Computed values

When delafossite PtCoO2(0001) deposited on rhombohedral Y6WO12(10-11) is calculated with r²SCAN+rVV10 (remark: this method failed a lab check: work of separation), the W_sep is 2.48 J/m².

When C2/c LuNbO4(010) on Fdd2 Sr3P4(010) is calculated with r²SCAN+rVV10 with HSE06 band edges, the valence band lineup (LuNbO4 measured from Sr3P4) is -4.28 eV and the conduction band lineup (LuNbO4 measured from Sr3P4) is -0.58 eV.